Simulation summary

## cubic CoSi [#198], sulfur hopping between interstitial positions, highest saddle point along the three-dimensional migration path, S adjacent to 3 Co and 3 Si
r²SCAN results
lower vibrational energy ħω of S perpendicular to the migration path (host atoms fixed): 54 meV
energy ħω of the higher of the two S modes transverse to the diffusion path (frozen lattice): 61 meV

## cubic W [#223], sulfur hopping between interstitial positions, highest saddle point along the three-dimensional migration path, S with 5 W in its first coordination shell
r²SCAN results
lower vibrational energy ħω of S perpendicular to the migration path (host atoms fixed): 39 meV
energy ħω of the higher of the two S modes transverse to the diffusion path (frozen lattice): 79 meV

## cubic Al2Pt [#225], point defect S_i, ground-state site, S displaces host Pt from its site, 8-fold Al coordination, ejected Pt off the lattice
r²SCAN results
energy quantum of the softest of the three localised sulfur vibrations with the host held fixed: 22 meV
S LVM energy (middle of 3 modes, fixed host): 22 meV
highest vibrational mode energy ħω of S (host atoms fixed): 26 meV

## Pt [Fm-3m], interstitial S, most stable site, S next to 4 Pt
r²SCAN results
remark: run without spin, though r2SCAN would give the crystal moments
energy quantum of the softest of the three localised sulfur vibrations with the host held fixed: 60 meV
S LVM energy (middle of 3 modes, fixed host): 60 meV
highest vibrational mode energy ħω of S (host atoms fixed): 60 meV